Calculated properties

r2SCAN ΔSCF gives a scandium–oxygen divacancy in cubic scandium oxide (charge -1, on the Sc site with 6 O at 2.08 to 2.16 Å, atom: Sc with 6 O at 1.99 to 2.23 Å, 3.1 Å from the defect) (remark: such values missed their lab check, which had only other elements) a Sc 2p XPS chemical shift vs. the equivalent site in the defect-free crystal of -0.73 eV, a Sc 2p core-level binding energy shift relative to the average over Sc sites in the perfect crystal of -0.65 eV, a Sc 2p initial-state CLS vs. the equivalent site in defect-free bulk of -0.75 eV and a final-state term of the Sc 2p CLS (referenced to the equivalent site in the defect-free bulk) of 0.02 eV.